Simulation summary

The (11-20) surface of Y3C2 (space group R-3m) (5.4 Å film) was studied in AM05, where its workfunction equals 2.16 eV. A (11-20) film of SrCuAs (about 8 Å thick (on the ordered crystal's own axes), with P for the outermost As) was studied in BLYP, where its ionization potential (IP) equals 2.58 eV. Antimony incorporated on the platinum sublattice (site 2 of 2) in trigonal Pt2Se10Ta2Zr (space group P3m1, trigonal) (1 out of 6) was studied in SOGGA11 (remark: doubtful: it includes the strain energy of another functional's geometry), where its energy of substitution equals 0.58 eV. Iron incorporated on the magnesium sublattice in tetragonal La2MgN2 (space group I4/mmm, tetragonal) (1 out of 5) was studied in PET-OMat-S (machine-learned potential), where its energy of substitution equals 0.45 eV. epsilon-Fe2N-type ditungsten carbide(11-20) surface (7.8-Å-thick slab) was studied in r2SCAN meta-GGA, where its average nearest-neighbor distance ⟨dNN⟩ equals 2.068 Å, its vertical distance between the film's topmost and bottommost nuclei equals 6.399 Å and its shortest interatomic distance equals 2.035 Å. Cobalt incorporated on the nickel sublattice (site 3 of 4) in tetragonal Fe4MnNi4Pd (space group P4mm, tetragonal) (doped with 12.5% cobalt) was studied in DFT (PBEsol), where its unit-cell parameter a equals 2.557 Å, its c equals 17.51 Å, its average distance from the impurity site to the 12 nearest atoms equals 2.492 Å and its relative change in mean atomic volume equals 0.186 %. Within HSE06 hybrid DFT, monoclinic Pb3SSe3Sn(010) surface (space group Cm, monoclinic) (8.5-Å-thick slab) is found to have an average nearest-neighbor distance ⟨dNN⟩ of 2.756 Å, a vertical distance between the film's topmost and bottommost nuclei of 6.688 Å and a shortest interatomic distance of 2.578 Å. The (110) surface of Cs5AgBr4 (space group I4/mmm) (10.8 Å film) was studied in r2SCAN meta-GGA, where its average nearest-neighbor distance ⟨dNN⟩ equals 3.640 Å, its vertical distance between the film's topmost and bottommost nuclei equals 7.602 Å and its shortest interatomic distance equals 3.623 Å. monoclinic InPS2Se2(100) surface (space group C2, monoclinic) (5.9-Å-thick slab) was studied in r2SCAN meta-GGA (remark: doubtful: it includes the strain energy of another functional's geometry), where its surface energy per unit area equals 0.35 J/m2. Within HSE06 hybrid DFT, the (0001) surface of ScVO3 (space group R-3) (9.3 Å film) is found to have a maximum spin magnetic moment on a single atom of 1.647 Bohr magnetons. A slab model of the (100) surface of AgMgSr (film thickness ~9 Å, plane indexed on the ordered lattice, Cd replacing the outermost Ag atoms) was studied in HSE12+SOC, where its computed Eg equals 0.00 eV. A slab model of the (110) surface of GaIr2W (film thickness ~10 Å) was studied in DFT (PBEsol), where its electronic density of states near the Fermi level (within about 0.2 eV) equals 0.634 states/eV per atom. Within r2SCAN meta-GGA, the (110) surface of WAu (space group Pm-3m) (13.6 Å film) is found to have a surface energy per unit area of -0.06 J/m2. trigonal ordered Si0.5Sn0.5(10-10) surface (space group P-3m1, trigonal) (film thickness: 7.3 Å, termination: H) was studied in DFT-LDA, where its ionization potential (IP) equals 4.68 eV. Within HSE06 hybrid DFT, the (010) surface of MgLa2Pt2Al3 (space group Cm) (6.5 Å film) (remark: doubtful: it includes the strain energy of another functional's geometry) is found to have a surface energy per unit area of 1.36 J/m2. Within r²SCAN+SOC, chromium incorporated on the tungsten sublattice in rhombohedral Al2Ti3W3 (space group R32, rhombohedral) (1 out of 12) is found to have an electronic density of states near the Fermi level (within about 0.4 eV) of 0.976 states/eV per atom. Ba substituting for Sr in Sr2ScBiO6 (space group P21/c) (1 in 8) was studied in HISS, where its computed width of the largest electronic gap close to EF equals 4.881 eV and its computed energy separation between the highest filled and lowest empty states equals 4.881 eV. Neutral titanium on the indium site in hexagonal C2InSnTi4 (space group P-6m2, hexagonal) (vs. pure elements, 32 atoms/cell) was studied in MACE-MPA-0 (machine-learned potential), where its formation energy E_f equals 0.96 eV. Within PET-OMat-S (machine-learned potential), monoclinic AuCdKS2 (space group P2/c, monoclinic) is found to have a B0 of 19 GPa. Within SOGGA, copper molybdate-III (remark: not the ground state; doubtful) is found to have a maximum spin magnetic moment on a single atom of 0.046 Bohr magnetons. Within PET-OMat-S (machine-learned potential), Co6AgIrAl8 (space group Pm-3m) is found to have an isotropic shear modulus μ (Hill approximation) of 66.37 GPa, a Young's modulus (Voigt–Reuss–Hill average) of 175.3 GPa, a highest Γ-point phonon frequency of the simulation cell of 431.7 cm^-1, a ΔH_mix relative to Co3AgAl4 (Im-3m) and Co3IrAl4 (Im-3m) of 3.463 meV per atom and a Poisson's ratio (Voigt–Reuss–Hill average) of 0.321. Within r²SCAN+rVV10, iridium incorporated on the germanium sublattice in rhombohedral As2GeTe4 (space group R-3m, rhombohedral) (1 out of 4) is found to have a unit-cell parameter a of 4.076 Å, a c of 39.95 Å, an average distance from the impurity site to the 6 nearest atoms of 2.692 Å and a relative change in mean atomic volume of -1.405 %. Within DFT (PBEsol), a neutral francium vacancy in tetragonal Fr2H4Pt (space group I4/mmm, tetragonal) (vs. pure elements, 28 atoms/cell) is found to have a formation energy E_f of 3.59 eV. Within BEEF-vdW, monoclinic Br4Cs2F2Ta(110) surface (space group C2/m, monoclinic) (12.2-Å-thick slab) (remark: doubtful: it includes the strain energy of another functional's geometry) is found to have a surface energy per unit area of 0.11 J/m2. Within HSE06 hybrid DFT, neutral interstitial carbon in tetragonal Ge2Pt2Y (space group P4/nmm, tetragonal) (cell size N_atoms = 30) is found to have an electronic density of states near the Fermi level (within about 0.4 eV) of 0.342 states/eV per atom. HfZrTi2N4 (space group R-3m) was studied in r2SCAN meta-GGA, where its unit-cell parameter a equals 3.125 Å and its c equals 30.36 Å. Within PET-OMAD-S (machine-learned potential), a neutral selenium vacancy in monoclinic Ga2Na2O2SSe (space group Pm, monoclinic) (vs. pure elements, 32 atoms/cell) is found to have a formation energy E_f of 2.35 eV. Within HSE06 hybrid DFT, orthorhombic BrClPb(110) surface (space group Pnma, orthorhombic) (5.9-Å-thick slab) is found to have a surface energy per unit area of 0.09 J/m2. tetragonal LiS2Y(110) surface (space group I41/amd, tetragonal) (9.5-Å-thick slab) was studied in r²SCAN+rVV10, where its ionization potential (IP) equals 4.98 eV. hexagonal GdPPt(11-20) surface (space group P-6m2, hexagonal) (8.2-Å-thick slab) was studied in r2SCAN meta-GGA (remark: doubtful: it includes the strain energy of another functional's geometry), where its surface energy per unit area equals 1.48 J/m2. Phosphorus incorporated on the oxygen sublattice in α-PbO2-type germanium dioxide (1 out of 16) was studied in DFT (PBEsol), where its energy of substitution equals 6.25 eV. hexagonal CuSc6Te2 (space group P-62m, hexagonal) was studied in r2SCAN meta-GGA, where its elastic stiffness c33 equals 116.9 GPa, its elastic stiffness c44 equals 59.31 GPa, its Poisson's ratio (Voigt–Reuss–Hill average) equals 0.241, its isotropic aggregate VP equals 5.309 km/s, its polycrystalline transverse sound velocity equals 3.100 km/s and its θD from elastic constants equals 365.7 K.